Computed values

## AlN(11-20) (P63mc)/SrO(100) (Fm-3m) heterojunction
r2SCAN+rVV10 with HSE06 band edges results
valence band offset (AlN relative to SrO): 2.24 eV
conduction band offset (AlN relative to SrO): 3.11 eV

## Ba5Sb4(100) (Cmce)/PbS(100) (Fm-3m) heterojunction
r2SCAN+rVV10 with HSE06 band edges results
remark: this method missed its lab check
valence band offset (Ba5Sb4 relative to PbS): 0.12 eV
conduction band offset (Ba5Sb4 relative to PbS): 0.52 eV

## ZnGeP2(100) (I-42d)/GaP(100) (F-43m) heterojunction, lattice match 2
r2SCAN+rVV10 results
remark: not checked against measurements
valence band offset (ZnGeP2 relative to GaP): 0.14 eV

## R-3m Bi2Te3(0001) on P-421m BaTe3(100)
r2SCAN+rVV10 with HSE06 band edges results
valence band offset (Bi2Te3 relative to BaTe3): 0.12 eV
conduction band offset (Bi2Te3 relative to BaTe3): -1.17 eV

## SiO2(01-11) (P3221)/C(110) (Fd-3m) heterojunction
r2SCAN+rVV10 with HSE06 band edges results
valence band offset (SiO2 relative to C): -2.95 eV
conduction band offset (SiO2 relative to C): -0.39 eV

## Bi2GeTe4(0001) (R-3m)/GaP(110) (F-43m) heterojunction
r2SCAN+rVV10 with HSE06 band edges results
remark: this method missed its lab check
valence band offset (Bi2GeTe4 relative to GaP): 0.26 eV
conduction band offset (Bi2GeTe4 relative to GaP): -1.84 eV

## GeO2(10-10) (P3121)/GaP(110) (F-43m) heterojunction
r2SCAN+rVV10 with HSE06 band edges results
valence band offset (GeO2 relative to GaP): -3.10 eV
conduction band offset (GeO2 relative to GaP): 0.13 eV

## ZnGeAs2(100) (I-42d)/ZnSnAs2(100) (I-42d) heterojunction, lattice match 3
r2SCAN+rVV10 results
remark: not checked against measurements
valence band offset (ZnGeAs2 relative to ZnSnAs2): -0.02 eV
conduction band offset (ZnGeAs2 relative to ZnSnAs2): 0.30 eV

## GaSb(110) (F-43m)/BiSe2(100) (C2/m) heterojunction
r2SCAN+rVV10 with HSE06 band edges results
valence band offset (GaSb relative to BiSe2): 0.46 eV
conduction band offset (GaSb relative to BiSe2): 0.37 eV

## BaTiO3(210) (P4mm)/CsBr(110) (Pm-3m) heterojunction
r2SCAN+rVV10 with HSE06 band edges results
valence band offset (BaTiO3 relative to CsBr): 0.11 eV
conduction band offset (BaTiO3 relative to CsBr): -2.18 eV

## AlInAs2(001) (P-4m2) [zincblende (100)]/ZnSnAs2(100) (I-42d) heterojunction, lattice match 3
r2SCAN+rVV10 with dielectric-dependent hybrid r2SCAN band edges results
remark: not checked against measurements
valence band offset (AlInAs2 relative to ZnSnAs2): -0.39 eV
conduction band offset (AlInAs2 relative to ZnSnAs2): 0.57 eV

## AgInTe2(001) (I-42d)/InSb(100) (F-43m) heterojunction, lattice match 2
HSE06 results
remark: not checked against measurements
valence band offset (AgInTe2 relative to InSb): -0.15 eV

## P21/c Ba3As14(011) on Pbca ZnAs(001)
r2SCAN+rVV10 with HSE06 band edges results
valence band offset (Ba3As14 relative to ZnAs): -0.56 eV
conduction band offset (Ba3As14 relative to ZnAs): 0.24 eV

## ZnSnAs2(100) (I-42d)/CuI(100) (F-43m) heterojunction, lattice match 2
r2SCAN+rVV10 with dielectric-dependent hybrid r2SCAN band edges results
remark: not checked against measurements
valence band offset (ZnSnAs2 relative to CuI): 0.17 eV

## BaTiO3(100) (P4mm)/ZnAl2Se4(100) (I-4) heterojunction
r2SCAN+rVV10 with HSE06 band edges results
valence band offset (BaTiO3 relative to ZnAl2Se4): 0.66 eV
conduction band offset (BaTiO3 relative to ZnAl2Se4): 0.72 eV

## MgSiAs2(101) (I-42d)/ZnSnP2(101) (I-42d) heterojunction, lattice match 2
r2SCAN+rVV10 results
remark: not checked against measurements
valence band offset (MgSiAs2 relative to ZnSnP2): -0.20 eV
conduction band offset (MgSiAs2 relative to ZnSnP2): -0.04 eV

## FeSe2(001) (Pnnm)/Ba3P2O8(0001) (R-3m) heterojunction
r2SCAN+rVV10 with HSE06 band edges results
valence band offset (FeSe2 relative to Ba3P2O8): 0.76 eV
conduction band offset (FeSe2 relative to Ba3P2O8): -4.74 eV

## BaO2(110) (I4/mmm)/BeF2(10-10) (P3121) heterojunction
r2SCAN+rVV10 with HSE06 band edges results
valence band offset (BaO2 relative to BeF2): 6.24 eV
conduction band offset (BaO2 relative to BeF2): -0.97 eV

## CrGeTe3(0001) (R-3)/CaMg2Sb2(0001) (P-3m1) heterojunction
r2SCAN+rVV10 with HSE06 band edges results
valence band offset (CrGeTe3 relative to CaMg2Sb2): -0.50 eV
conduction band offset (CrGeTe3 relative to CaMg2Sb2): -1.12 eV

## MgGeP2(101) (I-42d)/MgGeAs2(101) (I-42d) heterojunction, lattice match 2
HSE06 results
remark: this method missed its lab check
valence band offset (MgGeP2 relative to MgGeAs2): -0.56 eV
conduction band offset (MgGeP2 relative to MgGeAs2): -0.01 eV

## CuAlTe2(001) (I-42d)/InAs(100) (F-43m) heterojunction, lattice match 2
r2SCAN+rVV10 with dielectric-dependent hybrid r2SCAN band edges results
remark: not checked against measurements
valence band offset (CuAlTe2 relative to InAs): 0.28 eV

## InAs(110) (F-43m)/Na3P(0001) (P63/mmc) heterojunction
r2SCAN+rVV10 with HSE06 band edges results
remark: this method missed its lab check
valence band offset (InAs relative to Na3P): 0.14 eV

## Pmmm KAuO2(010) on Pnnm FeSe2(101)
r2SCAN+rVV10 with HSE06 band edges results
valence band offset (KAuO2 relative to FeSe2): 0.20 eV
conduction band offset (KAuO2 relative to FeSe2): 1.53 eV

## AlInP2(001) (P-4m2) [zincblende (100)]/ZnSnAs2(100) (I-42d) heterojunction, lattice match 4
r2SCAN+rVV10 with HSE06 band edges results
remark: not checked against measurements
valence band offset (AlInP2 relative to ZnSnAs2): -0.82 eV
conduction band offset (AlInP2 relative to ZnSnAs2): 0.72 eV